Compound; Case; Theory; Remark; Lower limit of log10 of the uptake rate on Mo(110) over that on SiO2 (250 °C); Lower limit of log10 of the uptake rate on Mo(110) over that on SiO2 (350 °C); Upper limit of log10 of the uptake rate on Mo(110) over that on SiO2 (250 °C); Upper limit of log10 of the uptake rate on Mo(110) over that on SiO2 (350 °C)
bare Mo(110) versus amorphous SiO2 with 4.1 OH per nm²; initial uptake of tricarbonyl(trimethylenemethane)ruthenium with no inhibitor, precursor at 10 Pa; transition-state theory on optB88-vdW//r²SCAN+rVV10 (no better than guessing on published processes); "r2SCAN+rVV10 missed its lab check on sticking probabilities; first steps on ideal surfaces, not a film's selectivity; one patch of a glass that a learned potential made; the limits are for a further step that takes 1 s or no time; the reference surface relaxed to a lower form; the slab has a lower form; this approach missed its lab check on selectivity; uptake on Mo(110) may be too high"; 4.7; 4.8; 6.9; 8.7